Computed values

| Formula | Symmetry | System | Theory | Electronic DOS in a window of about ±0.4 eV centered on the Fermi energy [states/eV per atom] | Spin polarization near the Fermi level [%] | Largest local magnetic moment (spin contribution) [μ_B] | observed |
|---|---|---|---|---|---|---|---|
| iron platinum | R$\bar{3}$m, No. 166 | spins ferromagnetic | PBEsol | 0.918 | -49.63 | 2.842 | FePt (chemically ordered): ordered moment = 2.8 μB (for Fe, neutron diffraction) |